| compound | space group | method | enthalpy of formation [eV/atom] |
|---|---|---|---|
| GeIr2Sb | Pmc2_1 | optB86b-vdW | -0.23 |
| Rh-Pt compound RhPt3 | Pmmm | r2SCAN | -0.01 |
| CaCu4Bi2 | R-3m | LDA | -0.09 |
| LiCuGa2SeS3 | Cm | r2SCAN | -0.91 |